Computed values

Crystal  System  Functional  Remark  (+3/+1) charge transition level above the a-La2O3 VBM [eV]
an O vacancy with added H near the interface of amorphous La2O3 on amorphous SiO2  0.3 Å into the amorphous SiO2 from interface 1  TASK  one site in one model; the passivant doesn't stay bonded at the defect; includes a wider rearrangement of the stack; an unsure charge correction; its depth differs with its charge; the same calculation in HSE06 missed its lab check  0.95